{"formula": "ZrTiBSe", "sg": "P-6m2", "case": "on the lattice of ZrTiCSe", "xc": "HSE06 hybrid DFT", "density of states within about 0.2 eV of the Fermi energy [states/eV per atom]": 0.378}
{"formula": "PdPtAl2", "sg": "P4/mmm", "xc": "MS1", "density of states within about 0.2 eV of the Fermi energy [states/eV per atom]": 0.325, "average electron speed at the Fermi level [10⁵ m/s]": 9.465}
{"formula": "CoZr5", "sg": "P4/mmm", "case": "+3% shear, axes [100] and [001]", "xc": "optB88-vdW", "density of states within about 0.2 eV of the Fermi energy [states/eV per atom]": 1.142}
{"formula": "CaAgIn", "sg": "I4/mmm", "case": "on the lattice of CaMgIn", "xc": "rMS-RPBEl", "density of states within about 0.2 eV of the Fermi energy [states/eV per atom]": 0.583}
{"formula": "Ru7Al", "sg": "Fmm2", "xc": "HSE06 hybrid DFT", "density of states within about 0.2 eV of the Fermi energy [states/eV per atom]": 0.701}
{"formula": "CoLaBN", "sg": "P4/nmm", "xc": "r²SCAN+rVV10", "remark": "doubtful: the average over energy may be far from the value at the Fermi level itself, and can even change the other way", "density of states within about 0.2 eV of the Fermi energy [states/eV per atom]": 0.221}
{"formula": "Ge2InSbSe5", "sg": "R3m", "case": "fixed Ge2BiSbSe5 cell", "xc": "rVV10", "density of states within about 0.2 eV of the Fermi energy [states/eV per atom]": 0.144}
{"formula": "Nb4B2SnSb", "sg": "P-6m2", "xc": "DFT (PBEsol)", "density of states within about 0.2 eV of the Fermi energy [states/eV per atom]": 0.335, "G_Hill [GPa]": 96.28, "VRH Young's modulus [GPa]": 242.5, "c11 [GPa]": 257.7, "c12 [GPa]": 87.47, "c13 [GPa]": 140.2}
{"formula": "TiHfSe4", "sg": "P2/m", "case": "at 2 GPa", "xc": "DFT-LDA", "density of states within about 0.2 eV of the Fermi energy [states/eV per atom]": 0.247}
{"formula": "Al5NiRu4", "sg": "P4/mmm", "xc": "r2SCAN meta-GGA", "density of states within about 0.2 eV of the Fermi energy [states/eV per atom]": 0.611}
{"formula": "Sc2PBi", "sg": "P6_3/mmc", "case": "at 1 GPa", "xc": "DFT (PBEsol)", "density of states within about 0.2 eV of the Fermi energy [states/eV per atom]": 0.655}
{"formula": "Al3MoY2", "sg": "R-3m", "xc": "HSE06 hybrid DFT", "density of states within about 0.2 eV of the Fermi energy [states/eV per atom]": 0.572}
{"formula": "FeVF6", "sg": "R-3", "case": "-1% equibiaxial strain in (0001)", "xc": "optB88-vdW", "density of states within about 0.2 eV of the Fermi energy [states/eV per atom]": 0.637, "spin polarization near the Fermi level [%]": -100, "largest on-site spin moment [μB]": 3.857}
{"formula": "ZnAu3", "sg": "P4/mmm", "xc": "DFT-LDA", "density of states within about 0.2 eV of the Fermi energy [states/eV per atom]": 0.280, "average electron speed at the Fermi level [10⁵ m/s]": 11.28, "G_Hill [GPa]": 34.91, "VRH Young's modulus [GPa]": 99.15, "c11 [GPa]": 245.8, "c12 [GPa]": 181.3}
{"formula": "Cu3V", "sg": "Pm-3m", "case": "fixed VIr3 cell", "xc": "DFT (PBEsol)", "density of states within about 0.2 eV of the Fermi energy [states/eV per atom]": 0.663, "average electron speed at the Fermi level [10⁵ m/s]": 3.639, "spin polarization near the Fermi level [%]": -4.86, "largest on-site spin moment [μB]": 2.240}
{"formula": "L12 Ni3Pt", "case": "+1.5% equibiaxial strain in (001), other strain components zero", "xc": "r²SCAN+rVV10", "density of states within about 0.2 eV of the Fermi energy [states/eV per atom]": 1.240, "average electron speed at the Fermi level [10⁵ m/s]": 2.947, "spin polarization near the Fermi level [%]": -74.55, "largest on-site spin moment [μB]": 0.899, "E_strain [meV atom⁻¹]": 8.281, "mean in-plane stress (negative in compression) [GPa]": 7.091}
{"formula": "Zr4Hf2B3C", "sg": "C2", "xc": "DFT-LDA", "density of states within about 0.2 eV of the Fermi energy [states/eV per atom]": 0.637}
{"formula": "Sn2AgMgSr", "sg": "I-4m2", "case": "uniaxial ε_[001] = +3%, ε⊥ = 0", "xc": "HSE06 hybrid DFT", "density of states within about 0.2 eV of the Fermi energy [states/eV per atom]": 0.202, "E_strain [meV atom⁻¹]": 7.028, "uniaxial normal stress (compression negative) [GPa]": 2.665}
{"formula": "TiSi", "sg": "P4/mmm", "xc": "rev-vdW-DF2", "density of states within about 0.2 eV of the Fermi energy [states/eV per atom]": 1.050}
{"formula": "NbRuCN", "sg": "Amm2", "case": "fixed RuMoCN cell", "xc": "HSE06 hybrid DFT", "density of states within about 0.2 eV of the Fermi energy [states/eV per atom]": 0.388}
{"formula": "CaZnGe", "sg": "P63/mmc", "case": "on the lattice of CaZnSi", "xc": "r2SCAN meta-GGA", "density of states within about 0.2 eV of the Fermi energy [states/eV per atom]": 0.205, "orientationally averaged unscreened plasma frequency [eV]": 1.535, "basal-plane Drude plasma energy ħω_p [eV]": 1.676, "intraband plasma energy for polarisation parallel to the c axis [eV]": 1.204, "bulk resistivity × MFP, directional mean [10⁻¹⁶ Ω m²]": 88.80, "resistivity–mean free path product in the basal plane [10⁻¹⁶ Ω m²]": 88.95}
{"formula": "PdAgO2", "sg": "Pmmm", "xc": "WC", "density of states within about 0.2 eV of the Fermi energy [states/eV per atom]": 0.426, "average electron speed at the Fermi level [10⁵ m/s]": 3.289}
{"formula": "ZrHf3C2N2", "sg": "P4mm", "case": "fixed Hf3TiC2N2 cell", "xc": "BEEF-vdW", "density of states within about 0.2 eV of the Fermi energy [states/eV per atom]": 0.196}
{"formula": "Ca2ScAg3", "sg": "P4/mmm", "xc": "mBEEF", "density of states within about 0.2 eV of the Fermi energy [states/eV per atom]": 0.723}